Calculated properties

crystal & space group & case & theory & remark & specific surface energy [J/m2] \\
\hline
CaRuO4 & Pbcn & (010) surface & r2SCAN+rVV10 & - & 0.9 \\
CdAl3PbAs5 & #1 & (22-1) face & DFT (r2SCAN) & - & 0.7 \\
Bi3B4Br5 & #146 & (10-11) face & r2SCAN+rVV10 & may be polar & 0.4 \\
ThNi3 & #51 & (201) face, nonmagnetic calculation & r2SCAN+rVV10 & - & 2.0 \\
HfV2Ga4 & #139 & (101) face & DFT (r2SCAN) & - & 1.5 \\
ordered K0.5Na1.5Al2Te3 & #12 & (131) face & DFT (r2SCAN) & - & 0.3 \\
Sc3InO2 & #59 & (001) face & DFT (r2SCAN) & - & 1.1 \\
SrZn12 & I4/mmm & (110) surface & DFT (r2SCAN) & - & 0.9 \\
HfTi2B6 & #166 & (10-11) face & DFT (r2SCAN) & - & 3.7 \\
SrLaAlO4 & #63 & (010) face & DFT (r2SCAN) & - & 0.9 \\
Sr2NiSi2 & #12 & (101) face, nonmagnetic calculation & DFT (r2SCAN) & - & 0.8 \\
LaCu2Si2 & #139 & (112) face & DFT (r2SCAN) & - & 1.4 \\
InBH4 & #137 & (210) face & DFT (r2SCAN) & - & 0.0 \\
YScCu4 & F-43m & (111) surface & DFT (r2SCAN) & - & 1.4 \\
B2 RhIn & - & (210) face & DFT (r2SCAN) & - & 1.4 \\
2H-CuInO2 & P63/mmc & (11-20) surface & DFT (r2SCAN) & - & 1.1 \\
Rb4Sc14Se14S7 & C2/m & (001) surface & DFT (r2SCAN) & - & 0.3 \\
Na2ScInS4 & #10 & (10-1) face & r2SCAN+rVV10 & - & 0.5 \\
Rb6Cr2Se7 & #5 & (010) face & r2SCAN+rVV10 & may be polar & 0.3 \\
MnGaO3 & #2 & (011) face & DFT (r2SCAN) & - & 0.9 \\
HgZnSi2As4 & I-4 & (110) surface & DFT (r2SCAN) & - & 0.6 \\
Sr2MgWO6 & #87 & (101) face & r2SCAN+rVV10 & - & 1.6 \\
Zr2CO & P63/mmc & (10-10) surface & DFT (r2SCAN) & - & 1.9 \\
Y2RuAl & #225 & (110) face & DFT (r2SCAN) & - & 1.2 \\
Na4Li3Ba8AgTe8F8 & #111 & (114) face & r2SCAN+rVV10 & - & 0.5 \\
Ta4CN3 & #187 & (21-30) face & DFT (r2SCAN) & - & 2.9 \\
Be11PtSe12 & #43 & (110) face & DFT (r2SCAN) & - & 0.1 \\
CuBeGaSeS2 & #9 & (110) face & r2SCAN+rVV10 & may be polar & 0.8 \\
TmAl2Ge2 & #164 & (01-11) face & DFT (r2SCAN) & - & 0.8 \\
Ba2Si & P-62m & (10-10) surface & DFT (r2SCAN) & - & 0.5 \\
MoGaAl & #63 & (010) face & DFT (r2SCAN) & - & 1.9 \\
CrCoB & #62 & (101) face & DFT (r2SCAN) & - & 2.9 \\